Calculated properties

Formula; Symmetry; System; Theory; Remark; Result
WSi2; No. 139; vacancy-mediated migration of Pt, substitutional on the W site, paired with a W vacancy, chemical potentials limited by the elemental phases or spontaneous vacancy formation, competing compounds neglected; RPBE on r²SCAN geometries; "the same calculation in r2SCAN missed its lab check; may not be converged with the cell's size; an upper bound; diffusion in real samples may be far faster"; "activation energy for diffusion including vacancy formation in the tungsten-rich limit 8.66 eV; activation energy for diffusion including vacancy formation in the silicon-rich limit 7.75 eV"
Ti2N; No. 136; vacancy-mediated migration of Au, substitutional on the Ti site, paired with a Ti vacancy, chemical potentials limited by the elemental phases or spontaneous vacancy formation, competing compounds neglected; optB86b-vdW on r²SCAN geometries; "the same calculation in r2SCAN missed its lab check; diffusion in real samples may be far faster"; "activation energy for diffusion including vacancy formation in the titanium-rich limit 4.74 eV; activation energy for diffusion including vacancy formation in the nitrogen-rich limit 2.57 eV"
RuAl; No. 221; vacancy-mediated migration of Sn, substitutional on the Al site, paired with an Al vacancy, chemical potentials limited by the elemental phases or spontaneous vacancy formation, competing compounds neglected; optB86b-vdW on r²SCAN geometries; "the same calculation in r2SCAN missed its lab check; a structure wasn't relaxed in its final electronic state; the vacancy wasn't relaxed in its final electronic state; diffusion in real samples may be far faster"; "activation energy for diffusion including vacancy formation in the ruthenium-rich limit 5.27 eV; activation energy for diffusion including vacancy formation in the aluminum-rich limit 6.52 eV"
CuAl2; No. 140; vacancy-mediated migration of Ti, substitutional on the Al site, paired with an Al vacancy, chemical potentials limited by the elemental phases or spontaneous vacancy formation, competing compounds neglected; optB86b-vdW on r²SCAN geometries; "the same calculation in r2SCAN missed its lab check; diffusion in real samples may be far faster"; "activation energy for diffusion including vacancy formation in the copper-rich limit 1.74 eV; activation energy for diffusion including vacancy formation in the aluminum-rich limit 1.98 eV"
NiSi; No. 62; vacancy-mediated migration of Ru, substitutional on the Ni site, paired with a Ni vacancy, b < a < c setting, chemical potentials limited by the elemental phases or spontaneous vacancy formation, competing compounds neglected; optB86b-vdW on r²SCAN geometries; "the same calculation in r2SCAN missed its lab check; diffusion in real samples may be far faster"; "activation energy for diffusion including vacancy formation in the nickel-rich limit 4.60 eV; activation energy for diffusion including vacancy formation in the silicon-rich limit 3.62 eV"
CoSi2; No. 225; vacancy-mediated migration of Cu, substitutional on the Si site, paired with a Si vacancy, chemical potentials limited by the elemental phases or spontaneous vacancy formation, competing compounds neglected; PBEsol on r²SCAN geometries; "the same calculation in r2SCAN missed its lab check; a structure wasn't relaxed in its final electronic state; diffusion in real samples may be far faster"; "activation energy for diffusion including vacancy formation in the cobalt-rich limit 3.00 eV; activation energy for diffusion including vacancy formation in the silicon-rich limit 3.87 eV"
Ti5Si3; No. 193; vacancy-mediated migration of Sn, substitutional on the Ti site, paired with a Ti vacancy, chemical potentials limited by the elemental phases or spontaneous vacancy formation, competing compounds neglected; PBEsol on r²SCAN geometries; "the same calculation in r2SCAN missed its lab check; an upper bound; diffusion in real samples may be far faster"; "activation energy for diffusion including vacancy formation in the titanium-rich limit 5.25 eV; activation energy for diffusion including vacancy formation in the silicon-rich limit 3.91 eV"
TiAl3; No. 139; vacancy-mediated migration of Ta, substitutional on the Al site, paired with an Al vacancy, chemical potentials limited by the elemental phases or spontaneous vacancy formation, competing compounds neglected; r²SCAN; "this method missed its lab check; a lower, disordered structure isn't counted; an upper bound; diffusion in real samples may be far faster"; "activation energy for diffusion including vacancy formation in the titanium-rich limit 3.17 eV; activation energy for diffusion including vacancy formation in the aluminum-rich limit 3.75 eV"